DFT results

Ba4CaZr5O15 (P4/mmm) by DFT (r2SCAN) => atomic volume 14.7 Å³/atom
Y2NiAuC (P4/mmm) by DFT (r2SCAN) => atomic volume 18.2 Å³/atom
V3Ga2Al (Cmmm) by DFT (r2SCAN) => atomic volume 14.4 Å³/atom
Tl2InI5 (Cm) by r2SCAN+rVV10 => atomic volume 45.5 Å³/atom